With r2SCAN meta-GGA, we obtain for Mg on Ga's site next to interstitial Be in wurtzite GaN in P63mc (charge +1, Cs symmetry, local vibrational mode: the 4th highest of 8, in a phonon gap) a share of the mode's kinetic energy (on the defect's Be) of 0.25, a share of the mode's kinetic energy (on an N 1.71 Å from the defect's Be) of 0.18, a share of the mode's kinetic energy (on a Mg 2.26 Å from the defect's Be) of 0.15, a share of the mode's kinetic energy (on an N 1.66 Å from the defect's Be) of 0.09, a share of the mode's kinetic energy (on an N 1.67 Å from the defect's Be) of 0.07 and a share of the mode's kinetic energy (on a nearby N) of 0.06.